Calculated properties

r²SCAN+rVV10 with HSE06 band edges gives Fd-3m Si(110) on Cc Cu2GeSe3(010) a valence offset (film less substrate) of -0.412 eV and a conduction offset (film less substrate) of 0.220 eV. r²SCAN+rVV10 with HSE06 band edges gives a rocksaline MgMoN2(0001)/paraelectric BaAl2O4(0001) stack a valence offset (film less substrate) of 4.88 eV and a conduction offset (film less substrate) of 0.520 eV. r²SCAN+rVV10 with HSE06 band edges predicts that F-43m BeSe(110) on Fm-3m K2Se(110), fit 2 has a valence offset (film less substrate) of -0.277 eV and a conduction offset (film less substrate) of 0.0979 eV. r²SCAN+rVV10 with HSE06 band edges gives Fm-3m MgO(100) on P4/nmm SnO(001) a valence offset (film less substrate) of -2.32 eV and a conduction offset (film less substrate) of 4.13 eV.